1. crystalline NbTa on amorphous Al2O3 with 2 O/nm² between them: DFT-r2SCAN (remark: a learned potential made the glass; this method failed its lab check) gate electrode EWF 3.877 eV
2. TiW electrode on a-Al$_{2}$O$_{3}$: DFT-r2SCAN (remark: a learned potential made the glass; this method failed a lab check: effective work function on HfO₂) gate electrode EWF 3.721 eV
3. Tl$_{3}$Rh electrode on a-SiO$_{2}$: DFT-r2SCAN (remark: a learned potential made the glass) gate electrode EWF 3.925 eV, vacuum work function of the electrode cleaved from the insulator 3.608 eV, W$_{sep}$ (unrelaxed) 0.165 J m-2
4. crystalline Ag$_{3}$Ni electrode on a-ZrO$_{2}$: DFT-r2SCAN (remark: a learned potential made the glass; this method failed its lab check) gate electrode EWF 4.200 eV
5. Cu$_{3}$Lu electrode on a-ZrO$_{2}$: DFT-r2SCAN (remark: a learned potential made the glass; this method failed a lab check: effective work function on HfO₂) gate electrode EWF 3.724 eV
6. crystalline TiAlN$_{2}$ electrode on a-Al$_{2}$O$_{3}$: DFT-r2SCAN (remark: a learned potential made the glass; this method failed its lab check) gate electrode EWF 3.127 eV
7. crystalline ReZr electrode on a-Al$_{2}$O$_{3}$, interfacial oxygen 2 nm⁻²: DFT-r2SCAN (remark: a learned potential made the glass; this method failed its lab check) gate electrode EWF 3.544 eV
8. crystalline Nb$_{3}$Ru electrode on a-HfO$_{2}$, interfacial oxygen 4.5 nm⁻²: DFT-r2SCAN (remark: a learned potential made the glass; this method failed its lab check) gate electrode EWF 4.089 eV
9. crystalline Hf$_{3}$TiN$_{4}$ electrode on a-Al$_{2}$O$_{3}$, interfacial oxygen 4.5 nm⁻²: DFT-r2SCAN (remark: a learned potential made the glass; this method failed its lab check) gate electrode EWF 4.387 eV
10. Pb$_{3}$Pt electrode on a-HfO$_{2}$: DFT-r2SCAN (remark: a learned potential made the glass; this method failed a lab check: effective work function on HfO₂) gate electrode EWF 4.201 eV
11. Pt3Ta on amorphous HfSiO4: DFT-r2SCAN (remark: a learned potential made the glass; this method failed a lab check: effective work function on HfO₂) gate electrode EWF 4.916 eV
12. crystalline NbAlC2 on amorphous Al2O3: DFT-r2SCAN (remark: a learned potential made the glass; this method failed its lab check) gate electrode EWF 3.843 eV
13. crystalline WZn electrode on a-ZrO$_{2}$, interfacial oxygen 2 nm⁻²: DFT-r2SCAN (remark: a learned potential made the glass; this method failed its lab check) gate electrode EWF 3.994 eV
14. crystalline Re electrode on a-HfO$_{2}$: DFT-r2SCAN (remark: a learned potential made the glass; this method failed its lab check) gate electrode EWF 4.432 eV
15. Lu$_{3}$Pt electrode on a-Al$_{2}$O$_{3}$: DFT-r2SCAN (remark: a learned potential made the glass; this method failed a lab check: effective work function on HfO₂) gate electrode EWF 3.349 eV
16. GaPt on amorphous ZrO2: DFT-r2SCAN (remark: a learned potential made the glass; this method failed a lab check: effective work function on HfO₂) gate electrode EWF 4.228 eV
17. crystalline AlNb on amorphous ZrO2 with 7 O/nm² between them: DFT-r2SCAN (remark: a learned potential made the glass; this method failed its lab check) gate electrode EWF 3.702 eV
18. crystalline NbPt electrode on a-HfO$_{2}$, interfacial oxygen 7 nm⁻²: DFT-r2SCAN (remark: a learned potential made the glass; this method failed its lab check) gate electrode EWF 4.746 eV
19. crystalline RhW on amorphous Al2O3 with 7 O/nm² between them: DFT-r2SCAN (remark: a learned potential made the glass; this method failed its lab check) gate electrode EWF 5.546 eV
20. crystalline V$_{3}$HfN$_{4}$ electrode on a-HfO$_{2}$, interfacial oxygen 4.5 nm⁻²: DFT-r2SCAN (remark: a learned potential made the glass; this method failed its lab check) gate electrode EWF 5.076 eV
21. Ti3Hf on amorphous SiO2: DFT-r2SCAN (remark: a learned potential made the glass) gate electrode EWF 3.688 eV, vacuum work function of the electrode cleaved from the insulator 3.483 eV, W$_{sep}$ (unrelaxed) 3.413 J m-2
22. NbTc electrode on a-Al$_{2}$O$_{3}$: DFT-r2SCAN (remark: a learned potential made the glass; this method failed a lab check: effective work function on HfO₂) gate electrode EWF 4.022 eV
23. IrRu electrode on a-HfSiO$_{4}$: DFT-r2SCAN (remark: a learned potential made the glass; this method failed a lab check: effective work function on HfO₂) gate electrode EWF 4.768 eV
24. crystalline Hf$_{3}$AlN$_{4}$ electrode on a-Al$_{2}$O$_{3}$, interfacial oxygen 7 nm⁻²: DFT-r2SCAN (remark: a learned potential made the glass; this method failed its lab check) gate electrode EWF 4.218 eV